First-principles data

In2S2Se (space group I41md, #109) was studied in LDA, where its average electron effective mass equals 0.23 m₀.
Mo3Cu (space group Cmmm, #65) (at the lattice parameters of V3Cu) was studied in r2SCAN, where its ⟨dNN⟩ equals 2.489 Å and its average of the 14 shortest interatomic distances from the Mo site equals 2.744 Å.
MgCd3Zn2Se6 (space group P1, #1) was studied in r2SCAN, where its average electron effective mass equals 0.13 m₀.
Within MACE-MPA-0 (machine-learned potential), HfTiNbSn (space group P4mm) is found to have a volume per atom of 20 Å3/atom.
Within r2SCAN, CuHg2AlS4 (space group I-42m) is found to have an average electron effective mass of 0.11 m₀.
K2ScRuO6 (space group Amm2, #38) was studied in MACE-MPA-0 (machine-learned potential), where its E_form equals -1.8 eV/atom.
Within vdW-DF2, Mg2ZnO3 (space group P4/nmm, #129) (uniaxially strained by +1.5% along [100]) is found to have a volume per atom of 10 Å3/atom.
Within r2SCAN, Sn2Si3 (space group Imm2) is found to have a DOS within ~0.2 eV of EF of 0.047 states/eV per atom.
Ru2Co2Ni (space group P2/m, #10) ((001) plane strained biaxially by -3%, remaining dimensions unchanged) was studied in PBEsol+SOC, where its magnetic moment per atom equals 0.7 μ_B/atom.
BaPtZn (space group P63/mmc, #194) (uniaxially strained by -1% along [11-20]) was studied in OFR2, where its DOS within ~0.2 eV of EF equals 0.437 states/eV per atom.
Within PET-OMAD-S (machine-learned potential), Ga4NP3 (space group R3m, #160) is found to have a volume per atom of 18 Å3/atom.
Within HSE06, RhAl3S6 (space group R-3) (-0.8% uniaxial strain along [0001]) is found to have a calculated min. direct gap of 2.186 eV.
Within LDA, Li3Ga (space group Fm-3m, #225) ((110) plane strained biaxially by -3.6%, remaining dimensions unchanged) (remark: without LO-TO splitting) is found to have an ω_max(Γ) of 477 1/cm.
Within PBEsol, Ru2AgCu3 (space group Amm2) (at 6 GPa) is found to have a DOS within ~0.2 eV of EF of 1.173 states/eV per atom.
MgCdTeS (space group Pm, #6) was studied in PBEsol (remark: doubtful), where its mean electronic dielectric constant ε∞ equals 6.311 and its direction-averaged n(0) equals 2.512.
Within SCAN+rVV10, NaLiBaSnO4 (space group I-4, #82) is found to have a volume per atom of 15 Å3/atom.